DFT results

r2SCAN meta-GGA predicts that calcium magnesium boride (CaMgB$_{4}$) (space group No. 65) has a net magnetization of 0.00 μB per atom.
r2SCAN meta-GGA gives yttrium bismuth indium sulfide (Y$_{2}$BiInS$_{6}$) (space group No. 73) a net magnetization of 0.00 μB per atom.
HSE06 hybrid DFT gives inverse spinel Mg2TiO4 (space group Imma) a net magnetization of 0.00 μB per atom.
HSE06 hybrid DFT gives ordered Mg$_{0.7}$Zn$_{0.3}$O (space group No. 59) a net magnetization of 0.00 μB per atom.